Computed values

* B2 ErZn in Pm-3m: BEEF-vdW density of states within about 0.2 eV of the Fermi level 2.792 states/eV per atom, mean Fermi velocity 1.054 10⁵ m/s, spin polarisation near the Fermi level -77.87 %, largest spin moment on one atom 2.415 μB